Simulation summary

Crystal & System & Theory & Remark & Result \\
\hline
hydroxylated wurtzite ZnO(0001) with a bridging OH density of 5.6 × 10¹⁴ cm⁻² & Si atom (bonded to 3 H and N, and to O of the surface; one of 2 alike) of intact adsorbed trisilylamine, coverage 0.92 per nm² & PBEsol ΔSCF on r²SCAN+rVV10 geometries & not checked against measurements; the slab has an unscreened polarization field; at best metastable, as a reacted form is lower; a bond of the surface opens & Si 2p3/2 core-level shift (CLS) referenced to Si coordinated by 3 H and N in gas-phase SiH3(NSi2H6) -2.83 eV \\
Si0.5Ge0.5(100)-(2×1) with the dangling bond of every dimer atom saturated by one H & Si atom (in C4H12NSi; bonded to 2 H and N, and to Si of the surface) of the adsorbed product of the step Si-H* + SiH2(NEt2)2 → Si-SiH2(NEt2)* + HNEt2, coverage 0.82 per nm² & PBEsol ΔSCF on r²SCAN+rVV10 geometries & not checked against measurements; one random arrangement of the alloy; the product may have lower forms & Si 2p3/2 chemical shift relative to Si bonded to 2 H and 2 N in gaseous bis(diethylamino)silane -1.20 eV \\
clean anatase TiO2(101) & Si atom (in Cl2HSi; bonded to H and 2 Cl, and to O of the surface) of reacted SiHCl3 (split into Cl2HSi (on O and Ti) and Cl (on Ti)), coverage 0.86 per nm² & PBEsol ΔSCF on r²SCAN+rVV10 geometries & not checked against measurements; other products may be lower & ΔBE(Si 2p3/2) vs. Si bonded to H and 3 Cl in SiHCl3(g) -1.41 eV \\
hydroxylated monoclinic ZrO2(-111), with 4.5 bridging OH per nm² & Si atom (bonded to 2 H and 2 Cl, and to 2 O of the surface) of intact adsorbed SiH2Cl2, coverage 0.75 per nm² & r²SCAN ΔSCF on r²SCAN+rVV10 geometries & not checked against measurements; at best metastable, as a reacted form is lower; a bond of the surface opens & Si 2p3/2 binding energy minus that of Si coordinated by 2 H and 2 Cl in gas-phase SiH2Cl2 -2.58 eV; ΔEB(Si 2p3/2), initial-state part (vs. Si bound to 2 H and 2 Cl in gas-phase SiH2Cl2) -0.84 eV; final-state (relaxation) contribution to the Si 2p3/2 binding-energy shift vs Si bound to 2 H and 2 Cl in gaseous SiH2Cl2 -1.74 eV \\
(101) face of alpha-cristobalite SiO2 carrying 4.9 hydroxyls per square nanometre as single silanols & Si atom (in C4H12NO3Si; bonded to 2 H and N, and to O of the surface) of the adsorbed product of the step O-SiH2(NEt2)* + O3 → O-SiH2(NEtCHMe-OOOH)* (earlier: SiH2(NEt2)2 binds at O-H and loses NEt2 as HNEt2), coverage 0.61 per nm² & HSE06 ΔSCF on r²SCAN+rVV10 geometries & not checked against measurements; the product may have lower forms & Si 2p3/2 chemical shift relative to Si bonded to 2 H and 2 N in gaseous bis(diethylamino)silane 1.12 eV \\
adsorbate-free Al(111) & Si atom (bonded to 2 H and 2 I, and to Al of the surface) of intact adsorbed SiH2I2, coverage 0.91 per nm² & r²SCAN ΔSCF on r²SCAN+rVV10 geometries & not checked against measurements & EB(Si 2p3/2) + Φ(adsorbate-free surface) − EB(Si 2p3/2, Si bonded to 2 H and 2 I in SiH2I2 gas) -3.99 eV; Si 2p3/2 initial-state CLS (vs. Si bonded to 2 H and 2 I in gas-phase SiH2I2, adsorbate-free surface work function added) -1.53 eV; final-state (screening) part of the Si 2p3/2 shift (relative to Si bonded to 2 H and 2 I in gaseous SiH2I2, after adding the adsorbate-free surface's work function) -2.46 eV \\
fluorinated (111) face of bixbyite-structured Y2O3 carrying 3.1 bridging fluorine atoms per square nanometer & Si atom (in C3H9Si; bonded to 3 C, and to O of the surface) of reacted SiMe3Cl (split into C3H9Si (on O) and Cl (on Y)), coverage 0.52 per nm² & r²SCAN ΔSCF on r²SCAN+rVV10 geometries & not checked against measurements; other products may be lower & Si 2p3/2 core-electron binding energy shift (ΔCEBE) from the Si site with 3 C and one Cl as bonded neighbours in an isolated SiMe3Cl molecule -1.05 eV; initial-state Si 2p3/2 chemical shift relative to Si bonded to 3 C and Cl in gaseous chlorotrimethylsilane (SiMe3Cl) -0.16 eV; ΔEFS, final-state part of the Si 2p3/2 CLS referenced to Si bound to 3 C and Cl in gaseous (CH3)3SiCl -0.89 eV \\